When the elementary step CCCH₂CH₂CHO* + * → CCCH₂CH₂CO* + H* on Ir(100) is calculated with optB88-vdW//rev-vdW-DF2 (remark: not checked against measurements), the ΔE_rxn (species adsorbed separately) is -0.73 eV.

We ran RPBE//r2SCAN+rVV10 on the reaction O-SiHMe(OEt)* + H2O → O-SiHMe(OH)* + EtOH (co-reactant's ligand exchange; following O-H* + SiHMe(OEt)2 → O-SiHMe(OEt)* + EtOH; the grafted Si is bonded to one O of the surface) on α-cristobalite SiO2(101) with 4.9 single silanols per nm² (1.63 nm² cell) (remark: r2SCAN+rVV10 missed its lab check on barriers; a higher saddle may lie on the way) and found that its activation energy Ea measured from the adsorbed state is 1.37 eV, its barrier height measured from the separated reactants is 1.02 eV and its transition-state energy relative to the adsorbed products is 1.43 eV.